Task: estimate the r²SCAN+rVV10 result for In$_{36}$RuTe$_{17}$Se$_{18}$ (Cm).
Answer: net magnetic moment μ 0.00 Bohr magnetons per atom

Q: What does r2SCAN meta-GGA give for Ca$_{3}$MgO (Pm$\bar{3}$m)?
A: The shear modulus G is 26 GPa and the Young's modulus E is 66 GPa.